{"compound": "unsupported (001) nanosheet comprising 6 cationic layers of m-ZrO2 (P21/c)", "system": "2×1 cell, bare, doped with 1 Hf for Zr per 54 Å² cell, dopants in the second cation layer", "method": "r2SCAN+rVV10", "remark": "this method missed its lab check", "segregation energy from the film's middle (negative if favorable) [eV per Hf]": -0.026}